[the study of a defect (r²SCAN, along one configuration coordinate)] MgCdSi2As4 [I-4], Ag on Cd's site: width of the defect's emission band at half its height, at 300 K = 0.18 eV
[the study of a defect (r²SCAN, along one configuration coordinate)] Al7GaN8 [Cm, no. 8], nickel substitutional on aluminum: width of the defect's emission band at half its height, at 300 K = 0.55 eV, defect's Huang-Rhys factor = 7.2
[the study of a defect (r²SCAN, along one configuration coordinate)] PdF2-type F2Mg, phosphorus substitutional on fluorine: width of the defect's emission band at half its height, at 300 K = 1.09 eV, defect's Huang-Rhys factor = 104.2
[the study of a defect (r²SCAN, along one configuration coordinate)] MgBeSn2P4 [I-4], Sb on Sn's site: width of the defect's emission band at half its height, at 300 K = 0.29 eV, defect's Huang-Rhys factor = 7.4